Simulation summary

Compound, Symmetry, Case, Theory, Average DOS within approximately ±0.4 eV of the Fermi level [states/eV per atom]
RuRhTe4 (ruthenium rhodium telluride), "P2_1/c, monoclinic", "V_Ru⁰ center, calculated in a cell of 24 atoms", HSE06, 0.340